Calculated properties

With a search for hops corrected in HSE06 (with a learned potential, which alone relaxed some or all structures), we obtain for SnMgF6 (space group R-3) a migration barrier for F by vacancies in all three directions, by HSE06 of 1.234 eV. With a search for hops corrected in HSE06 (with a learned potential, which alone relaxed some or all structures), we obtain for FeMg2F6 (space group P4_2/mnm) a migration barrier for F by vacancies in all three directions, by HSE06 of 0.657 eV.